Calculated properties

TASK predicts that ordered Cs0.5Na1.5ThF6 (P-1) has a calculated E_gap of 8.0 eV.

a fit to the RPA's screening (on r²SCAN's bands) gives cubic K2TeBr6 an inverse range of the dielectric screening of 1.14 Å⁻¹.

DFT-r2SCAN gives SrIn4 (R-3m) a volume of 33 Å^3/atom.

r²SCAN+U gives NiSnO2(OH)2 (Fdd2) a density ρ of 5.73 g/cm^3 and a decomposition energy (negative if stable) of -27 meV atom⁻¹.

PBE against the same mixture predicts that AuAsTe (P212121) (compare: mixture) has a PBE decomposition energy E_d (compound minus competing-phase mixture) of 22 meV atom⁻¹.

DFT-r2SCAN gives Hf2NiP2 (P63/mmc) a net magnetization of 0.0 μB/atom.

DFT-r2SCAN predicts that Sr3NiPtO6 (R-3c) has a net magnetization of 0.0 μB/atom.

DFT-r2SCAN predicts that Cu2HgGeS4 (Pc) has a net magnetization of 0.0 μB/atom.

DFT-r2SCAN gives KFeO (I4/mmm) a calculated E_gap of 0.5 eV.

DFT-PBE gives Li2Ta3Ir2Al (I-42d) a net magnetization of 0.0 μB/atom.

r²SCAN+U predicts that WICl2 (Fdd2) (remark: the magnetic order is undecided) has a largest local moment of 1.96 Bohr magnetons, a magnetization of 0.00 T and a magnetic energy difference ΔE = E_other − E_FM (lowest-energy other order) of 0.0 meV per magnetic atom.

DFT-r2SCAN gives ZrMoPd6 (P63/mmc) a ΔE_f of -0.4 eV per atom.